Computed values

* thallium copper telluride (TlCu4Te3) in P4/mmm, tetragonal: DFT (r2SCAN) density 7.66 g/cm3, formation energy ΔE_cp relative to the most competing phases 37 meV atom⁻¹, cohesive energy 3.17 eV atom⁻¹, density of states at the Fermi energy 0.27 per eV per atom
* intermetallic TiNiOs in P6_3/mmc, hexagonal: DFT (r2SCAN) density 12.49 g/cm3, formation energy ΔE_cp relative to the most competing phases 107 meV atom⁻¹, cohesive energy 6.28 eV atom⁻¹, density of states at the Fermi energy 0.57 per eV per atom
* TmPt2B in P6222: DFT (r2SCAN) density 14.91 g/cm3, formation energy ΔE_cp relative to the most competing phases -68 meV atom⁻¹, density of states at the Fermi energy 0.19 per eV per atom
* sodium zinc sulfide (Na2ZnS2) in Ibam, orthorhombic: DFT (r2SCAN) density 2.81 g/cm3, formation energy ΔE_cp relative to the most competing phases 11 meV atom⁻¹, cohesive energy 3.08 eV atom⁻¹